TASK gives an O vacancy with 2 La in place of Hf and Zr beside it near the interface of orthorhombic Hf0.5Zr0.5O2(100) on amorphous SiO2 (0.3 Å into the orthorhombic Hf0.5Zr0.5O2 from interface 1) (remark: one site in one model; a metastable level in HSE06; the same calculation in HSE06 missed its lab check) a Fermi energy, from the orthorhombic Hf0.5Zr0.5O2 VBM, at which charge states 0 and -1 are equally stable of 4.58 eV and a Fermi energy, from the orthorhombic Hf0.5Zr0.5O2 VBM, at which charge states -1 and -2 are equally stable of 4.58 eV.